{"compound": "wurtzite-type GaN with strontium substituted on 25% and titanium on 25% of the cation sites", "system": "0 GPa, Ga24Sr12Ti12N48 quasirandom supercell, single configuration, one polar domain", "method": "hybrid DFT (HSE06)", "remark": "not checked against measurements", "elastic constant C11 [GPa]": 214, "elastic constant C12 [GPa]": 114, "elastic constant C13 [GPa]": 96, "elastic constant C33 [GPa]": 201, "elastic constant C44 [GPa]": 61}
{"compound": "Pca2₁ ZrO2 with La on 12.5% and Mo on 6.25% of the cation sites", "system": "zero external stress, one Zr26La4Mo2O64 SQS supercell, one domain, index 1 for the long axis and 3 for the polar axis, pointing along P relative to fluorite", "method": "DFT (r2SCAN)", "remark": "not checked against measurements", "elastic constant C11 [GPa]": 190, "elastic constant C22 [GPa]": 299, "elastic constant C33 [GPa]": 309, "elastic constant C23 [GPa]": 104, "elastic constant C13 [GPa]": 56, "elastic constant C12 [GPa]": 73}
{"compound": "Pca2₁ Hf0.5Zr0.5O2 with Ba on 6.25% and Nb on 12.5% of the cation sites", "system": "zero external stress, one Hf13Zr13Nb4Ba2O64 SQS supercell, one domain, index 1 for the long axis and 3 for the polar axis, pointing along P relative to fluorite", "method": "DFT (r2SCAN)", "remark": "not checked against measurements", "elastic constant C11 [GPa]": 271, "elastic constant C22 [GPa]": 330, "elastic constant C33 [GPa]": 317, "elastic constant C23 [GPa]": 107, "elastic constant C13 [GPa]": 74, "elastic constant C12 [GPa]": 101}
{"compound": "wurtzite ZnO with Sn on 2.08% of the cation sites and compensating vacancies on 2.08% of the cation sites", "system": "stress-free, one quasi-random Zn46SnO48 cell, single domain", "method": "DFT (PBEsol)", "remark": "not checked against measurements; the gap is narrow, which makes responses unsure", "elastic constant C11 [GPa]": 189, "elastic constant C12 [GPa]": 116, "elastic constant C13 [GPa]": 99, "elastic constant C33 [GPa]": 189, "elastic constant C44 [GPa]": 35}
{"compound": "polar orthorhombic (Pca21) HfO2 with Mg on 3.12% of the cation sites and Nb on 6.25% of the cation sites", "system": "stress-free, one quasi-random Hf29Nb2MgO64 cell, single domain, axis 1 the long one and 3 along the polarization as counted from fluorite", "method": "hybrid DFT (HSE06)", "remark": "not checked against measurements", "elastic constant C11 [GPa]": 352, "elastic constant C22 [GPa]": 411, "elastic constant C33 [GPa]": 405, "elastic constant C23 [GPa]": 128, "elastic constant C13 [GPa]": 95, "elastic constant C12 [GPa]": 131}
{"compound": "wurtzite-type ZnO with sodium substituted on 25% and aluminum on 25% of the cation sites", "system": "0 GPa, Zn24Na12Al12O48 quasirandom supercell, single configuration, one polar domain", "method": "DFT (LDA)", "remark": "not checked against measurements", "elastic constant C11 [GPa]": 165, "elastic constant C12 [GPa]": 96, "elastic constant C13 [GPa]": 87, "elastic constant C33 [GPa]": 161, "elastic constant C44 [GPa]": 37}
{"compound": "polar Pca2₁ HfO2 with cation-site La and anion-site F fractions of 12.5% and 6.25% respectively", "system": "zero external stress, one Hf28La4O60F4 SQS supercell, one domain, index 1 for the long axis and 3 for the polar axis, pointing along P relative to fluorite", "method": "hybrid DFT (HSE06)", "remark": "not checked against measurements", "elastic constant C11 [GPa]": 302, "elastic constant C22 [GPa]": 359, "elastic constant C33 [GPa]": 369, "elastic constant C23 [GPa]": 131, "elastic constant C13 [GPa]": 99, "elastic constant C12 [GPa]": 120}
{"compound": "polar o-Hf0.25Zr0.75O2 with 12.5% of the cations replaced by Sc and 3.12% of the O sites left vacant as compensation", "system": "zero external stress, one Zr21Hf7Sc4O62 SQS supercell, one domain, index 1 for the long axis and 3 for the polar axis, pointing along P relative to fluorite", "method": "DFT (PBEsol)", "remark": "not checked against measurements", "elastic constant C11 [GPa]": 303, "elastic constant C22 [GPa]": 374, "elastic constant C33 [GPa]": 386, "elastic constant C23 [GPa]": 130, "elastic constant C13 [GPa]": 101, "elastic constant C12 [GPa]": 135}